Computed values

Formula  Space group  System  Theory  Remark  Net spin on all the Al atoms [electrons]  Net spin on all the Ga atoms [electrons]  Net spin on all the In atoms [electrons]  Net spin on all the O atoms [electrons]  Net spin on all the Zn atoms [electrons]
InGaZnO₄  P2/m  aluminum at the zinc position paired with the zinc vacancy, row-wise ordering of Ga and Zn, pseudo-C1 defect with charge q = 0 and electron spin S = 1/2  DD-PBE0 on HSE06 geometries  this charge is never the stable one  0.00  -0.02  0.00  1.01  0.01